First-principles data

a Si dangling bond (backed by three O) with added H near the interface of nitrided SiO2 on Si(001), 5.9 Å into the amorphous SiO2 from interface 1 | HSE06 (remark: one site in one model) | M_tot (spin) for charge state 0 0.00 μB
dissociation of Sn(SH)₃⁺ into Sn(SH)₂⁺ and SH in the gas phase | ωB97M-V//ωB97X-D3(BJ) (remark: not checked against measurements) | D(0 K) 2.87 eV